r²SCAN run on amorphous oxide of In and Zn in the atomic ratio 1:5, 12 O atoms (those within 4 Å of the defect) at an O vacancy (charge 0; the missing O was bonded to 4 Zn; nearest metals Zn at 1.7 Å, Zn at 1.7 Å, Zn at 1.8 Å, Zn at 2.4 Å and Zn at 3.2 Å) (remark: not checked against measurements; a learned potential made the glass) finished: mean initial-state O 1s binding-energy shift (relative to the same atoms without the defect) = 0.02 eV
HSE06 run on an As vacancy near the interface of pseudomorphic In0.5Ga0.5As on InP(001), 0.8 Å into the In0.5Ga0.5As from interface 1, at a site bonded to 1 Ga + 3 In (remark: one site in one model) finished: net spin moment (charge state +1) = 0.00 μB, shortest distance across the vacancy, In-In (charge state +1) = 3.45 Å
PBEsol on rescaled r2SCAN geometries run on titanium (Ti) [P63/mmc, #194], He interstitial (He_i), He partial pressure 1 bar, compound phases not considered (remark: not checked against measurements) finished: log10 of the solubility in He atoms per host atom (100 °C) = -43.7, log10 of the solubility in He atoms per host atom (400 °C) = -27.0, log10 of the solubility in He atoms per host atom (800 °C) = -19.1
HSE06-D3(BJ)//r2SCAN+rVV10 run on hydrogen-terminated diamond(100) (2×1), a single H on every dimer atom, etch step (*C)2(*CH)CH + H(g) → (*C)(*CH)CH2 + *C• (H• breaking the C-C back bond), in-plane supercell area: 1.01 nm2 (remark: not checked against measurements) finished: adsorption energy before reaction (negative if bound) = 0.00 eV, reaction energy (from the separated reactants to the product) = 0.70 eV